DFT results

Formula	Symmetry	Case	Functional	Remark	Result
TiPdNiAl	#187	+1% equibiaxial strain in (10-10)	vdW-DF2	doubtful: the differences between the cells may be largely numerical noise or rounding	density of electronic states g(E) within roughly 0.2 eV on either side of the Fermi level 0.802 states/eV per atom
Rh4Cu2In2BC	I4/mmm	+6.75% shear strain between [110] and [001]	r²SCAN+SOC	-	density of electronic states g(E) within roughly 0.2 eV on either side of the Fermi level 0.308 states/eV per atom; energy difference ΔE with respect to the unstrained lattice 5.670 meV per atom; shear stress τ 2.201 GPa
FePtPd3Ni3	Pmm2	-	r2SCAN meta-GGA	-	density of electronic states g(E) within roughly 0.2 eV on either side of the Fermi level 0.952 states/eV per atom; spin polarization P close to the Fermi level -66.89 %; max. atomic spin moment ms 3.335 Bohr magnetons
Au₂CoSn	#225	-	HSEsol	not the ground state	density of electronic states g(E) within roughly 0.2 eV on either side of the Fermi level 0.292 states/eV per atom; spin polarization P close to the Fermi level -40.83 %; max. atomic spin moment ms 2.289 Bohr magnetons
CrPtPdNi	P2/m	-	DFT (PBEsol)	not the ground state	density of electronic states g(E) within roughly 0.2 eV on either side of the Fermi level 1.343 states/eV per atom; average electron speed at the Fermi level 2.700 10⁵ m/s; spin polarization P close to the Fermi level 36.94 %; max. atomic spin moment ms 2.728 Bohr magnetons
Sn₅SiC₄	#160	at 8 GPa	DFT-LDA	doubtful: the k-mesh, or the interpolation on it, may be too coarse	density of electronic states g(E) within roughly 0.2 eV on either side of the Fermi level 0.318 states/eV per atom
Ca₂Pd₂Zn	#71	+5.4% [010]/[100] shear strain	AM05	-	density of electronic states g(E) within roughly 0.2 eV on either side of the Fermi level 0.412 states/eV per atom
NbRu7	Fm-3m	-	rSCAN	doubtful	density of electronic states g(E) within roughly 0.2 eV on either side of the Fermi level 0.927 states/eV per atom
TiW₂NiSi₄	#6	-	DFT-LDA	-	density of electronic states g(E) within roughly 0.2 eV on either side of the Fermi level 0.648 states/eV per atom
Ni₅CoPd₃Pt	#25	-	DFT (PBEsol)	-	density of electronic states g(E) within roughly 0.2 eV on either side of the Fermi level 1.341 states/eV per atom; spin polarization P close to the Fermi level -64.91 %; max. atomic spin moment ms 1.911 Bohr magnetons
Ag₇In	#69	-	OFR2	-	density of electronic states g(E) within roughly 0.2 eV on either side of the Fermi level 0.282 states/eV per atom
MoAlO₂	#166	at 8 GPa	r2SCAN meta-GGA	-	density of electronic states g(E) within roughly 0.2 eV on either side of the Fermi level 0.243 states/eV per atom; average electron speed at the Fermi level 6.890 10⁵ m/s
monoclinic niobium(IV) telluride	#12	ε_[010] = +0.75%, uniaxial	TASK	-	density of electronic states g(E) within roughly 0.2 eV on either side of the Fermi level 0.390 states/eV per atom
Al₄MnCu	#123	-	HSE06 hybrid DFT	-	density of electronic states g(E) within roughly 0.2 eV on either side of the Fermi level 0.101 states/eV per atom
MgZrZn	#129	-	DFT-LDA	-	density of electronic states g(E) within roughly 0.2 eV on either side of the Fermi level 0.552 states/eV per atom
TaRu	P4/mmm	-0.75% uniaxial strain along [001]	r2SCAN meta-GGA	-	density of electronic states g(E) within roughly 0.2 eV on either side of the Fermi level 0.929 states/eV per atom; average electron speed at the Fermi level 5.038 10⁵ m/s; energy difference ΔE with respect to the unstrained lattice 0.770 meV per atom; uniaxial stress (tension positive) -1.806 GPa